Within DFT-PBE, a neutral In monovacancy (6-fold site) in Ni3In2S2 shandite (28-atom cell) is found to have a density of states within about 0.4 eV of the Fermi level of 0.507 states/eV per atom.
Within DFT-PBEsol, a neutral Nb antisite on the Ti site in TiNb2MoN4 [P2/m, monoclinic] (32-atom cell) is found to have a density of states within about 0.4 eV of the Fermi level of 0.335 states/eV per atom.
Within DFT (LDA), Pt2Si [P-62m, hexagonal] is found to have a density of states within about 0.4 eV of the Fermi level of 0.215 states/eV per atom.
Within DFT-PBEsol, Si4CGe3 [Amm2, orthorhombic] is found to have a density of states within about 0.4 eV of the Fermi level of 0.151 states/eV per atom.
ZrLi [P4/nmm, tetragonal] was studied in PW91, where its density of states within about 0.4 eV of the Fermi level equals 0.807 states/eV per atom.
O substituting for N (site 3 of 5) in W4CrN5 [Amm2] (20% O) was studied in DFT-PBE, where its density of states within about 0.4 eV of the Fermi level equals 0.514 states/eV per atom, its spin polarisation near the Fermi level equals 13.71 %, its net spin moment of the cell equals 2.741 μB and its largest spin moment on one atom equals 2.609 μB.
Within DFT-PBE, Si3CGe2 [Cm, monoclinic] is found to have a density of states within about 0.4 eV of the Fermi level of 0.094 states/eV per atom.
A substitutional Ag impurity at the Ti site (site 2 of 2) in WTi4C5 [R-3m, rhombohedral] (25% Ag) was studied in DFT-r2SCAN, where its density of states within about 0.4 eV of the Fermi level equals 0.425 states/eV per atom.